CuIr (P-6m2, no. 187), +2.25% isotropic strain within the (0001) plane / DFT (PBEsol) / εzz (z normal to the (0001) plane): -1.793 %